Simulation summary

Compound, Symmetry, System, Functional, Remark, Result
NiAl, Pm-3m, "randomly placed F atoms on Ni sites, 11.8 per 100 lattice sites, or 24% of the Ni sites", r2SCAN on PBEsol geometries, the lattice partly rebuilt itself on relaxing, approximate relative contribution of nickel to the PDOS at EF 86 %; approximate relative contribution of aluminum to the PDOS at EF 12 %; approximate relative contribution of fluorine to the PDOS at EF 2 %
cubic Ir, Fm3̄m, "magnesium atoms randomly occupying iridium lattice sites, 5.8 for every 100 atomic sites of the perfect crystal", r2SCAN on PBEsol geometries, -, approximate relative contribution of iridium to the PDOS at EF 100 %; approximate relative contribution of magnesium to the PDOS at EF 0.0 %
Cu, Fm-3m, "randomly placed Re atoms on Cu sites, 12.0 per 100 lattice sites", r2SCAN on PBEsol geometries, -, approximate relative contribution of copper to the PDOS at EF 59 %; approximate relative contribution of rhenium to the PDOS at EF 41 %
cubic ScAl₃, Pm3̄m, "random distribution of interstitial boron, 5.8 for every 100 atomic sites of the perfect crystal", r2SCAN on PBEsol geometries, -, approximate relative contribution of scandium to the PDOS at EF 62 %; approximate relative contribution of aluminum to the PDOS at EF 32 %; approximate relative contribution of boron to the PDOS at EF 6 %